DFT results

At the PBEsol+DMFT level, the (0001) surface of VIr3 (space group P63/mmc) (4.3 Å film) shows a maximum dynamically screened moment of a d shell in the paramagnetic state of 0.259 μB, a highest instantaneous on-site magnetic moment of the d electrons of 1.870 μB and a quasiparticle mass enhancement factor m*/m_b of 1.100.

According to PBEsol+DMFT, an aluminum-on-molybdenum substitution in alpha-molybdenum ditelluride (on 1 of 8 sublattice sites) has a maximum dynamically screened moment of a d shell in the paramagnetic state of 0.443 μB and a highest instantaneous on-site magnetic moment of the d electrons of 1.845 μB.

At the PBEsol+DMFT level, VNi7 (space group Fm-3m) shows a maximum dynamically screened moment of a d shell in the paramagnetic state of 0.343 μB and a highest instantaneous on-site magnetic moment of the d electrons of 1.940 μB.

According to PBEsol+DMFT, a nanosheet of CrSeI (space group P2₁/m) (1-layer slab) has a maximum dynamically screened moment of a d shell in the paramagnetic state of 3.299 μB and a highest instantaneous on-site magnetic moment of the d electrons of 3.498 μB.

According to PBEsol+DMFT, an antimony-on-silicon substitution in V₅Si₃ (pentavanadium trisilicide) (space group P6₃/mcm) (on 1 of 12 sublattice sites) has a maximum dynamically screened moment of a d shell in the paramagnetic state of 0.388 μB and a highest instantaneous on-site magnetic moment of the d electrons of 1.960 μB.

According to PBEsol+DMFT, CoGaGe (space group P4/nmm) has a maximum dynamically screened moment of a d shell in the paramagnetic state of 0.305 μB, a highest instantaneous on-site magnetic moment of the d electrons of 1.383 μB and a quasiparticle mass enhancement factor m*/m_b of 1.518.

According to PBEsol+DMFT, MgV₄O₁₀ (space group P1̄) has a maximum dynamically screened moment of a d shell in the paramagnetic state of 0.952 μB and a highest instantaneous on-site magnetic moment of the d electrons of 1.567 μB.

At the PBEsol+DMFT level, BaV₂O₆ (barium metavanadate) (space group C2/m) shows a maximum dynamically screened moment of a d shell in the paramagnetic state of 0.000 μB and a highest instantaneous on-site magnetic moment of the d electrons of 1.467 μB.

At the PBEsol+DMFT level, the (10-10) surface of PdNi2 (space group P-3m1) (4.5 Å film) shows a maximum dynamically screened moment of a d shell in the paramagnetic state of 0.776 μB, a highest instantaneous on-site magnetic moment of the d electrons of 1.054 μB and a quasiparticle mass enhancement factor m*/m_b of 4.178.

According to PBEsol+DMFT, Ti₄Fe₂As₃ (space group Amm2) has a maximum dynamically screened moment of a d shell in the paramagnetic state of 1.154 μB, a highest instantaneous on-site magnetic moment of the d electrons of 1.998 μB and a quasiparticle mass enhancement factor m*/m_b of 2.506.

At the PBEsol+DMFT level, the (100) surface of BaSrRu2O6 (space group I-42m) (5.6 Å film) shows a maximum dynamically screened moment of a d shell in the paramagnetic state of 1.381 μB and a highest instantaneous on-site magnetic moment of the d electrons of 1.987 μB.

According to PBEsol+DMFT, Sr₆NbO₈ (space group Fm3̄m) has a maximum dynamically screened moment of a d shell in the paramagnetic state of 0.857 μB and a highest instantaneous on-site magnetic moment of the d electrons of 1.466 μB.